DFT results

At the r²SCAN level, the (11-20) surface of PtPd2Ni4 [R3m] (4.0 Å film) shows a calculated band gap of 0.00 eV.
At the optB88-vdW level, the point defect V_Na (q = 0) in Na3Ca3AlSb4 [P6_3mc, hexagonal] (44-atom cell, from the pure elements) (remark: doubtful: it includes the strain energy of another functional's geometry) shows a formation energy of 1.42 eV.
According to HSE06, Cr2Rh2C [R-3m, rhombohedral] has a density of states within about 0.2 eV of the Fermi level of 0.587 states/eV per atom.
At the r²SCAN level, CoCu2(0 0 1) [I4/mmm, tetragonal] (5.5 Å film) (remark: doubtful: it includes the strain energy of another functional's geometry) shows a surface energy of 1.78 J/m2.
At the BEEF-vdW level, the point defect V_Ge (q = 0) (next to 4 Si) in SnSi2Ge3 [P6_3mc, hexagonal] (36-atom cell, from the pure elements) (remark: doubtful: it includes the strain energy of another functional's geometry) shows a formation energy of 1.98 eV.
At the BLYP level, Sr5Mg [P-62m, hexagonal] shows a density of states within about 0.2 eV of the Fermi level of 0.767 states/eV per atom.
According to HSE06, BaCaMgMoO6 [F-43m, cubic] has a formation energy of -2.66 eV/atom.
At the HSE12 level, the (010) surface of Mg3LaY2Ir3 [Amm2] (18.8 Å film) shows a calculated band gap of 0.00 eV.
At the r2SCAN+D3(BJ) level, the point defect W_Zr in Ca4Zr3TaN8 [R-3m, rhombohedral] (1 in 6) shows a substitution energy of 3.94 eV.
At the r²SCAN level, the point defect V_Al (q = 0) (11-fold site) in Ag2Cu3Al8 [Cmmm, orthorhombic] (26-atom cell, from the pure elements) shows a formation energy of 0.47 eV.
According to HSE06, Ca2GeP2(1 0 0) [Cmc2_1, orthorhombic] (5.7 Å film) (remark: doubtful: it includes the strain energy of another functional's geometry) has a surface energy of 0.79 J/m2.
According to r2SCAN+SOC, InAg [Pmma, orthorhombic] (remark: doubtful: it includes the strain energy of another functional's geometry) has an energy of mixing from Ag and In in the P63/mmc structure of -12.92 meV/atom.
At the GW (G0W0 from r2SCAN) level, the point defect Se_Br in YClBr2 [C2/m, monoclinic] (1 in 16) shows a calculated gap between filled and empty levels of 3.120 eV.
At the PBEsol level, Ti3Ru2Sn3 [P-62m] shows a formation energy of -0.44 eV/atom.
At the SevenNet-0 (machine-learned potential) level, the point defect V_Rh (q = 0) (5-fold site) in LaRh2P2 [P4/nmm, tetragonal] (40-atom cell, from the pure elements) shows a formation energy of 1.51 eV.
At the HSE06+D3(BJ) level, the point defect Zn_In (site 7 of 8) in In8Te3Se3S2 [Pm, monoclinic] (1 in 16) (remark: doubtful: it includes the strain energy of another functional's geometry) shows a substitution energy of 0.76 eV.
At the vdW-DF level, Zr4TiO5 [C2/m] (remark: doubtful: it includes the strain energy of another functional's geometry) shows a formation energy of -2.63 eV/atom.
According to PBEsol, the point defect Tl_Al in YAg8Al4 [C2/m, monoclinic] (1 in 8) has a density of states within about 0.4 eV of the Fermi level of 0.341 states/eV per atom.
According to HSE06, the point defect Ag_Cu in CuAl7 [Fm-3m, cubic] (25% Ag) (remark: doubtful: the k-mesh, or the interpolation on it, may be too coarse) has a density of states within about 0.4 eV of the Fermi level of 0.303 states/eV per atom.
At the HSE12s level, Y3Sb2S(11-20) [P-3m1, trigonal] (12.5 Å film) shows a density of states within about 0.2 eV of the Fermi level of 0.298 states/eV per atom.
At the r2SCAN+SOC level, the point defect V_Zn (q = 0) in Ca3Pt7Zn2 [C2/m, monoclinic] (36-atom cell) shows a density of states within about 0.4 eV of the Fermi level of 0.493 states/eV per atom.
According to r²SCAN, the point defect Rh_Co in YCo2AlC [Cmcm, orthorhombic] (1 in 12) has a lattice constant a of 3.813 Å, a lattice constant b of 10.60 Å, a lattice constant c of 6.811 Å, a mean distance from the doped site to its nearest neighbour of 1.880 Å and a change in volume per atom of 1.252 %.
According to vdW-DF3-opt2, Ti7Rh(1 0 0) [Immm, orthorhombic] (4.6 Å film) (remark: doubtful: it includes the strain energy of another functional's geometry) has a surface energy of 2.20 J/m2.
According to LDA, the point defect Co_Sn (q = 0) in Zr6CoSn2 [P-62m, hexagonal] (27-atom cell, from the pure elements) (remark: doubtful: it includes the strain energy of another functional's geometry) has a formation energy of 2.09 eV.